| Compound | Space group | Case | Functional | Remark | Surface energy σ [J/m^2] | expt. |
|---|---|---|---|---|---|---|
| Ag2SrSeTe(11-20) slab | #156 | thickness t = 9.0 Å | DFT (r2SCAN) | - | 0.42 | - |
| Fe4Pd4Ni | I4/mmm | (001) surface, 7.2 Å film | r2SCAN+rVV10 | doubtful: it includes the strain energy of another functional's geometry | 2.28 | - |
| MnBiSe3(010) slab | #11 | thickness t = 5.5 Å | hybrid DFT (HSE06) | doubtful: it includes the strain energy of another functional's geometry | 0.23 | - |
| Mg3PtAu2 | P4/mmm | (110) surface, 9.0 Å film | WC | doubtful: it includes the strain energy of another functional's geometry | 1.29 | - |
| Al4CoY2Ge2(001) slab | #139 | thickness t = 9.7 Å | DFT-LDA | doubtful: it includes the strain energy of another functional's geometry | 1.13 | - |
| Ni2Co6Fe(110) slab | #71 | thickness t = 9.3 Å | DFT-LDA | doubtful: it includes the strain energy of another functional's geometry | 3.48 | - |
| MnNiF6 | R-3 | (11-20) surface, 12.4 Å film | LDA+U | doubtful: it includes the strain energy of another functional's geometry | 1.32 | - |
| copper(II) tantalate(100) slab | #2 | thickness t = 14.6 Å | DFT (r2SCAN) | not the ground state | 0.94 | - |
| CsNaSb | I4/mmm | (100) surface, 5.5 Å film | r2SCAN+rVV10 | - | 0.32 | - |
| Pd2La2Ge(100) slab | #127 | thickness t = 11.3 Å | vdW-DF3-opt1 | doubtful: it includes the strain energy of another functional's geometry | 1.20 | - |
| Ba3Pd2Ga2 | Immm | (100) surface, 4.3 Å film | PET-MAD-S 1.6 (machine-learned potential) | - | 0.66 | - |
| Cu2RhBa(11-20) slab | #166 | thickness t = 8.5 Å | hybrid DFT (HSE06) | doubtful: it includes the strain energy of another functional's geometry | 0.97 | - |
| Fe3Co2Ni7 | C2 | (001) surface, 18.1 Å film | BEEF-vdW | doubtful: it includes the strain energy of another functional's geometry | 2.16 | - |
| Sc2SbSe(001) slab | #62 | thickness t = 20.2 Å | DFT (PBEsol) | - | 1.39 | - |
| LaO2 | C2/m | (010) surface, 10.2 Å film | PET-OMAD-S+D3(BJ) (machine-learned potential) | - | 0.94 | - |
| Hf5C4N | I4/m | (100) surface, 10.9 Å film | DFT (r2SCAN) | - | 2.45 | - |
| InCuMg2S4(100) slab | #121 | thickness t = 8.4 Å | PET-OMat-S (machine-learned potential) | - | 1.02 | - |
| brookite (titania) | - | (010) facet, thickness t = 13.8 Å | DFT (PBEsol) | - | 1.02 | TiO2 (brookite, Pbca): mean surface energy 1 J/m² (calorimetry) |
| K4NaAt5 | R-3m | (11-20) surface, 7.5 Å film | HSEsol | doubtful: it includes the strain energy of another functional's geometry | 0.18 | - |
| ZrCu2Sn | P63/mmc | (10-10) surface, 7.4 Å film | hybrid DFT (HSE06) | doubtful: it includes the strain energy of another functional's geometry | 1.77 | - |
| NiTi | P21/m | (100) surface, 5.6 Å film | DFT (PBEsol) | - | 2.35 | - |
| Co3Si | Cmcm | (010) surface, 3.7 Å film | PET-OMat-S (machine-learned potential) | - | 2.33 | - |
| AgCu3 | P4/mmm | (110) surface, 5.7 Å film | EAM (force field) | - | 1.19 | - |
| PdCoGe2Si2(11-20) slab | #160 | thickness t = 4.0 Å | SG4 | doubtful: it includes the strain energy of another functional's geometry | 1.28 | - |
| NbWB | Cmcm | (001) surface, 4.7 Å film | hybrid DFT (HSE06) | doubtful: it includes the strain energy of another functional's geometry | 3.93 | - |
| SnIrTe4(010) slab | #12 | thickness t = 8.2 Å | DFT (r2SCAN) | doubtful: it includes the strain energy of another functional's geometry | 0.61 | - |
| MoV2(110) slab | #139 | thickness t = 8.5 Å | mBEEF | doubtful: it includes the strain energy of another functional's geometry | 2.65 | - |
| α-zirconium monosilicide(110) slab | #62 | thickness t = 6.6 Å | HSE03 | doubtful: it includes the strain energy of another functional's geometry | 1.92 | - |
| In3Zn2(100) slab | #127 | thickness t = 14.4 Å | r2SCAN+SOC | - | 0.48 | - |
| ordered YTe0.5Se0.5(110) slab | #99 | thickness t = 8.7 Å | LDA+SOC | - | 0.57 | - |
| SrMnSb2 | P4/nmm | (100) surface, 6.5 Å film | hybrid DFT (HSE06) | not the ground state; doubtful: it includes the strain energy of another functional's geometry | 1.02 | - |
| Au2CuTe4(110) slab | #12 | thickness t = 7.9 Å | BEEF-vdW | doubtful: it includes the strain energy of another functional's geometry | 0.14 | - |